First-principles data

compound; case; theory; remark; initial-state indium 1s core-electron binding energy minus its mean value in the film without defects [eV]; initial-state In 1s core-level shift (CLS) from the same atom's binding energy in the pristine structure [eV]
amorphous InGaZnO4 (a-InGaZnO4); "In atom (bonded to 6 O; 2.72 Å from the defect) at an O vacancy holding one H (charge +1; as H on metal; the missing O was bonded to 3 In and 1 Ga; nearest metals In at 2.2 Å, Ga at 2.3 Å, In at 2.3 Å, In at 2.7 Å and Ga at 3.6 Å)"; r²SCAN; "not checked against measurements; a learned potential made the glass; without the cell's charged background, about 0.2 eV higher per unit of positive charge; with the core hole its sign may differ"; 0.43; 0.09
amorphous oxide with a metal composition of In:Ga:Zn = 1:3:2; "In atom (bonded to 5 O; 3.97 Å from the defect) at an O vacancy (charge +2; the missing O was bonded to 3 Ga; nearest metals Ga at 1.9 Å, Ga at 1.9 Å, Ga at 2.4 Å, Zn at 2.7 Å and Zn at 3.1 Å)"; r²SCAN; "not checked against measurements; a learned potential made the glass; without the cell's charged background, about 0.2 eV higher per unit of positive charge; with the core hole its sign may differ"; 0.07; 0.19
amorphous oxide with a metal composition of In:Ga:Zn = 5:1:3; "In atom (with a share of the trapped electrons; neighbours O at 2.17, 2.23, 2.24 and 2.25 Å; nearest metal Zn at 2.64 Å; 3.34 Å from the defect) at interstitial H (charge -1; as a hydroxyl; nearest metals Zn at 2.4 Å, Zn at 2.5 Å, In at 2.5 Å, In at 2.9 Å and In at 3.3 Å)"; r²SCAN; "not checked against measurements; a learned potential made the glass; it may ionize in a larger cell; metals trap two of the electrons, and in HSE06 such forms are almost never as stable as charge +1; includes a lasting rearrangement of the glass; without the cell's charged background, about 0.2 eV higher per unit of positive charge; with the core hole its sign may differ"; 0.22; 0.01
amorphous In-Zn oxide (In:Zn = 1:1); "In atom (bonded to 5 O; 2.75 Å from the defect) at interstitial H (charge +1; as a hydroxyl; nearest metals Zn at 2.5 Å, Zn at 2.5 Å, In at 2.8 Å, In at 2.9 Å and In at 3.1 Å)"; r²SCAN; "not checked against measurements; a learned potential made the glass; without the cell's charged background, about 0.2 eV higher per unit of positive charge; with the core hole its sign may differ"; 0.63; 0.00